## ordered Si0.5Ge0.5 (space group P3m1)
PBE results
V/N: 22.1 A^3/atom

## hafnium zirconium nitride HfZr5N6 (space group C2/m), +1% uniaxial strain along [010]
PBEsol results
V/N: 11.8 A^3/atom

## CsCl-type LiAu (space group Pm-3m)
PET-OMat-S (machine-learned potential) results
V/N: 15.2 A^3/atom

## Ru-Fe compound RuFe (space group Cm), +1% biaxial strain in the (001) plane
PBEsol results
remark: doubtful
V/N: 11.9 A^3/atom